DFT results

With r²SCAN, we obtain for Ti4NiRu3 (Pmmm) (remark: metallic, and in good metals electrons carry most of the heat) a Pugh's ratio B/G of 2.16, a longitudinal wave speed c_L of 6.49 km/s, a transverse speed of sound of 3.47 km/s, a mean sound speed of 3.88 km/s, a Θ_D of 476 K and a minimum phonon thermal conductivity of 1.3 W/(m K).

With r2SCAN+rVV10, we obtain for Zn(NH3)CO3 (Pna21) a Pugh's ratio B/G of 2.47, a longitudinal wave speed c_L of 3.88 km/s, a transverse speed of sound of 1.99 km/s, a mean sound speed of 2.23 km/s, a Θ_D of 306 K and a minimum phonon thermal conductivity of 0.93 W/(m K).

Calculations on Sc3SeS2 (Immm) with r²SCAN (remark: metallic, and in good metals electrons carry most of the heat) yield a Pugh's ratio B/G of 1.83, a longitudinal wave speed c_L of 6.43 km/s, a transverse speed of sound of 3.62 km/s, a mean sound speed of 4.03 km/s, a Θ_D of 453 K and a minimum phonon thermal conductivity of 1.1 W/(m K).

With r²SCAN, we obtain for YBO2Se (Cmc21) a Pugh's ratio B/G of 3.01, a longitudinal wave speed c_L of 4.78 km/s, a transverse speed of sound of 2.29 km/s, a mean sound speed of 2.58 km/s, a Θ_D of 285 K and a minimum phonon thermal conductivity of 0.72 W/(m K).

With r²SCAN, we obtain for Sc6In2N (Fm-3m) (remark: metallic, and in good metals electrons carry most of the heat) a Pugh's ratio B/G of 1.91, a longitudinal wave speed c_L of 5.43 km/s, a transverse speed of sound of 3.02 km/s, a mean sound speed of 3.36 km/s, a Θ_D of 367 K and a minimum phonon thermal conductivity of 0.86 W/(m K).

Calculations on Sc5Ni4Zn (P4/mmm) with r²SCAN (remark: metallic, and in good metals electrons carry most of the heat) yield a Pugh's ratio B/G of 2.41, a longitudinal wave speed c_L of 5.55 km/s, a transverse speed of sound of 2.87 km/s, a mean sound speed of 3.21 km/s, a Θ_D of 378 K and a minimum phonon thermal conductivity of 0.98 W/(m K).

With r²SCAN, we obtain for Hf5Cu3 (P4/mmm) (remark: metallic, and in good metals electrons carry most of the heat) a Pugh's ratio B/G of 2.28, a longitudinal wave speed c_L of 4.01 km/s, a transverse speed of sound of 2.11 km/s, a mean sound speed of 2.36 km/s, a Θ_D of 268 K and a minimum phonon thermal conductivity of 0.67 W/(m K).

Calculations on InZr4S8 (R-3m) with r2SCAN+rVV10 (remark: metallic, and in good metals electrons carry most of the heat) yield a Pugh's ratio B/G of 0.82, a longitudinal wave speed c_L of 3.71 km/s, a transverse speed of sound of 2.53 km/s, a mean sound speed of 2.76 km/s, a Θ_D of 281 K and a minimum phonon thermal conductivity of 0.57 W/(m K).

With r²SCAN, we obtain for perovskite-type LuRh3B (remark: metallic, and in good metals electrons carry most of the heat) a Pugh's ratio B/G of 2.03, a longitudinal wave speed c_L of 5.41 km/s, a transverse speed of sound of 2.95 km/s, a mean sound speed of 3.29 km/s, a Θ_D of 404 K and a minimum phonon thermal conductivity of 1.1 W/(m K).

With r²SCAN, we obtain for MnPd3Ga (C2/c) (remark: metallic, and in good metals electrons carry most of the heat) a Pugh's ratio B/G of 3.70, a longitudinal wave speed c_L of 4.58 km/s, a transverse speed of sound of 2.04 km/s, a mean sound speed of 2.30 km/s, a Θ_D of 280 K and a minimum phonon thermal conductivity of 0.80 W/(m K).

With r2SCAN+U, we obtain for Sr4CoSbO8 (Cmmm) a Pugh's ratio B/G of 1.84, a longitudinal wave speed c_L of 6.00 km/s, a transverse speed of sound of 3.37 km/s, a mean sound speed of 3.75 km/s, a Θ_D of 463 K and a minimum phonon thermal conductivity of 1.2 W/(m K).

With r²SCAN, we obtain for Ca4MgAu5 (P4/mmm) (remark: metallic, and in good metals electrons carry most of the heat) a Pugh's ratio B/G of 2.74, a longitudinal wave speed c_L of 3.22 km/s, a transverse speed of sound of 1.59 km/s, a mean sound speed of 1.79 km/s, a Θ_D of 189 K and a minimum phonon thermal conductivity of 0.45 W/(m K).